Simulation summary

According to r²SCAN, ordered NiIn0.5Al0.5 [P4/mmm] has a formation energy per atom of -0.38 eV per atom. At the r²SCAN level, K4ZnSi2O7 [P-1] shows a formation energy per atom of -2.35 eV per atom. At the r²SCAN level, Sc4Zn2In5 [P2/m] shows a formation energy per atom of -0.45 eV per atom. At the r2SCAN+U+rVV10 level, Fr3Fe2Cl8 [C2/m] shows a formation energy per atom of -1.68 eV per atom. At the r2SCAN+U+rVV10 level, K3Ag2FeCl9 [C2/m] shows a formation energy per atom of -1.39 eV per atom. At the r²SCAN level, CaMnTi2N4 [Cmcm] shows a formation energy per atom of -1.35 eV per atom. According to r²SCAN, LiEuB3S6 [Cc] has a formation energy per atom of -1.03 eV per atom. At the r²SCAN level, V3MnRh4 [Pmc2_1] shows a formation energy per atom of -0.43 eV per atom. According to r2SCAN+rVV10, Sc5MgSb6 [C2/m] has a formation energy per atom of -0.96 eV per atom. At the r²SCAN level, SrNi3P3 [Pm-3n] shows a formation energy per atom of -0.68 eV per atom. According to r2SCAN+rVV10, indium monosulfide [Immm] has a formation energy per atom of -0.69 eV per atom. Measurements on InS (Pnnm) find a formation enthalpy of -133.9 kJ/mol (298 K). At the r2SCAN+rVV10 level, KTaI6 [F-43m] shows a formation energy per atom of -0.76 eV per atom.